Task: estimate the hybrid DFT (HSE06) result for nickel incorporated on the tantalum sublattice in orthorhombic Ta3N5 (site 8f (6 × N, mean bond length 2.09 Å)).
Answer: nearest-neighbor Ni-N distance (charge state -1) 1.95 Å, off-center displacement of Ni (charge state -1) 0.13 Å, nearest-neighbor Ni-N distance (charge state -2) 1.97 Å, off-center displacement of Ni (charge state -2) 0.18 Å, nearest-neighbor Ni-N distance (charge state -3) 2.02 Å and off-center displacement of Ni (charge state -3) 0.02 Å

Task: estimate the PBEsol ΔSCF on r²SCAN+rVV10 geometries result for a surface O atom (bonded to 2 Al, and to Al of the adsorbate; level with the adsorbate-free surface's top heavy atom) beside the adsorbed product of the step O-AlCl2* + H2O → O-AlCl(OH)* + HCl (earlier: AlCl3 monomer binds at O-H and loses Cl as HCl) on hydroxylated α-Al2O3(0001) surface with 15.3 bridging OH groups per nm² (adsorbed at an areal density of 0.73/nm²) (remark: its lab check passed, but had no case like this; the product may have lower forms).
Answer: E_B(O 1s) (adsorbate-free surface E_vac = 0, calibrated to one experimental line) 534.15 eV and O 1s chemical shift referenced to the substrate's own O 1s line -0.19 eV

Q: What does transition-state theory on rev-vdW-DF2//r²SCAN+rVV10 give for the reaction Hf(NMe2)4 → Hf(NMe2)3* + NMe2* (Hf(NMe2)4 = tetrakis(dimethylamido)hafnium) at a full inhibitor layer of ethanethiol (bound by EtSH → C2H5S* + ½ H2; 6.3 per nm²), less one molecule per cell, on clean Ru(0001) surface (surface cell area 1.57 nm², p = 10 Pa) (remark: not checked against measurements; a structure isn't fully relaxed; from a constrained structure, not a true saddle; the inhibitors move aside, over an unknown barrier; with estimated vibrations)?
A: The log k (base 10, k in s⁻¹) for the surface reaction from the adsorbed state at 250 °C is -24.4.

Q: What does r²SCAN+SOC + Boltzmann transport with a constant relaxation time give for Ni4Au2Si7 in C2/m, No. 12 (crystal structure from r²SCAN, cell edges b, c, a in order of increasing length) (remark: the same calculation in r2SCAN missed its lab check on Hall coefficients for a constant mean free path; so anisotropic that a polycrystal's value can lie far from the mean)?
A: The ordinary R_H at 295 K (low-field limit, directional average, negative if electron-like) is 8.01 ×10⁻¹⁰ m³/C.